First-principles data

[rev-vdW-DF2] InGa₅Te₃Se₃ [Cm]: mean atomic volume = 28.7 Å3/atom